First-principles data

low-density amorphous structure of InGaZnO₄ at 4.75 grams per cubic centimetre, O atom (neighbours Ga at 1.82 Å (which has 4 O), Zn at 1.95 Å (4 O), In at 2.02 Å (6 O), In at 2.61 Å (6 O); 3.82 Å from the defect) at an O vacancy (charge +2; the missing O was bonded to 1 In, 1 Ga and 1 Zn; nearest metals Zn at 2.3 Å, In at 3.3 Å, Ga at 3.3 Å and In at 3.6 Å), 1 eV smearing, energy calibration from the experimental ZnO peak position
functional: LAK with a full core hole on r2SCAN geometries
remark: such values missed their lab check; a learned potential made the glass
onset of the O K-edge absorption (where the cross-section reaches 0.25 Mb): 531.96 eV
centroid of the O K-edge absorption (over 528 to 548 eV): 538.68 eV
peak energy of the O K-edge absorption (1st of 5 peaks): 533.3 eV
peak energy of the O K-edge absorption (2nd of 5 peaks): 535.2 eV
peak energy of the O K-edge absorption (3rd of 5 peaks): 537.4 eV
peak energy of the O K-edge absorption (4th of 5 peaks): 542.9 eV

amorphous 3:2:1 indium-gallium-zinc oxide, O atom (neighbours Ga at 1.93 Å (which has 4 O), Zn at 1.97 Å (4 O), Ga at 2.00 Å (4 O), In at 2.21 Å (5 O); 2.47 Å from the defect) at an O vacancy (charge +2; the missing O was bonded to 2 In, 1 Ga and 1 Zn; nearest metals Ga at 2.0 Å, In at 2.1 Å, Zn at 2.2 Å, In at 2.2 Å and In at 3.4 Å), 1 eV smearing, energy calibration from the experimental ZnO peak position
functional: LAK with a full core hole on r2SCAN geometries
remark: such values missed their lab check; a learned potential made the glass
onset of the O K-edge absorption (where the cross-section reaches 0.25 Mb): 532.92 eV
centroid of the O K-edge absorption (over 528 to 548 eV): 538.38 eV
peak energy of the O K-edge absorption (the only peak): 535.7 eV

a-InZnO (In:Zn = 5:1), O atom (neighbours In at 2.07 Å (which has 5 O), In at 2.07 Å (6 O), In at 2.26 Å (6 O), In at 2.48 Å (6 O); 2.74 Å from the defect) at an O vacancy (charge +2; the missing O was bonded to 1 In and 2 Zn; nearest metals In at 2.2 Å, Zn at 2.3 Å, Zn at 2.5 Å, In at 3.2 Å and In at 3.7 Å), 1 eV smearing, energy calibration from the experimental ZnO peak position
functional: r2SCAN with half a core hole
remark: such values missed their lab check; a learned potential made the glass
onset of the O K-edge absorption (where the cross-section reaches 0.25 Mb): 530.53 eV
centroid of the O K-edge absorption (over 528 to 548 eV): 538.39 eV
peak energy of the O K-edge absorption (1st of 3 peaks): 533.8 eV
peak energy of the O K-edge absorption (2nd of 3 peaks): 540.2 eV
peak energy of the O K-edge absorption (3rd of 3 peaks): 546.3 eV

amorphous 4:1:1 indium-gallium-zinc oxide, O atom (neighbours Zn at 1.97 Å (which has 5 O), Ga at 1.97 Å (4 O), In at 2.19 Å (3 O), In at 2.22 Å (6 O); 3.6 Å from the defect) at an O vacancy (charge 0; the missing O was bonded to 3 In; nearest metals In at 1.5 Å, In at 2.3 Å, In at 2.8 Å, In at 3.8 Å and In at 3.9 Å), 1 eV smearing, energy calibration from the experimental ZnO peak position
functional: r2SCAN with a full core hole
remark: such values missed their lab check; a learned potential made the glass; includes a lasting rearrangement of the glass
onset of the O K-edge absorption (where the cross-section reaches 0.25 Mb): 532.18 eV
centroid of the O K-edge absorption (over 528 to 548 eV): 538.57 eV
peak energy of the O K-edge absorption (1st of 3 peaks): 534.4 eV
peak energy of the O K-edge absorption (2nd of 3 peaks): 538.1 eV
peak energy of the O K-edge absorption (3rd of 3 peaks): 542.9 eV